DFT results

WSSe (P-6m2) by rVV10 => lattice parameter along the a axis 3.279 Å, lattice parameter c 12.84 Å, mass per unit volume 8.188 g/cm3, average nearest-neighbor distance 2.508 Å, average distance d_avg from W to the 6 nearest atoms 2.508 Å
NbSSe (P-3m1, no. 164), 2D form, layer number N = 1 by PET-MAD-S 1.6 (machine-learned potential) (remark: doubtful: it includes the strain energy of another functional's geometry) => formation enthalpy -1.07 eV/atom
Pt3PdGe2Si2 (Pm, no. 6), Ge-site Ga (Ga_{Ge}) (site 2 of 2), dopant: Ga, 25% by LDA (VWN) => near-Fermi-level density of states (DOS, window half-width ≈ 0.4 eV) 0.249 states/eV per atom
ScCoSn (Fmmm, no. 69) by DFT (PBEsol) => formation enthalpy -0.30 eV/atom
silver subfluoride (Ag2F), (11-20) surface plane, 4.4 Å thick film by DFT (PBEsol) => surface energy γ 0.86 J m⁻²
alpha-elemental tin (110) surface (Fd-3m, no. 227), 7.1 Å thick hydrogen-passivated film by DFT (LDA) => calculated E_g^dir 0.956 eV; vs lab value: bulk Sn (α, Fd-3m): band gap 0.0 eV (300 K)
MnZn3 (0001) surface (P63/mmc, no. 194), 4.3 Å thick film by vdW-DF => largest atomic spin magnetic moment 3.513 Bohr magnetons
Fe3Co5Pt8 (Amm2, no. 38) by MACE-MPA-0 (machine-learned potential) => formation enthalpy -0.14 eV/atom